Ga migration by the interstitial mechanism in cubic Y2O3 in Ia-3 (path: the lowest for long-range travel, charge +3) was studied in r²SCAN (remark: not checked against measurements), where its lowest principal value of the saddle's elastic dipole less the ground state's orientation average (positive if it expands the crystal) equals -11.2 eV, its middle principal value of the saddle's elastic dipole less the ground state's orientation average (positive if it expands the crystal) equals -0.7 eV and its highest principal value of the saddle's elastic dipole less the ground state's orientation average (positive if it expands the crystal) equals 2.0 eV.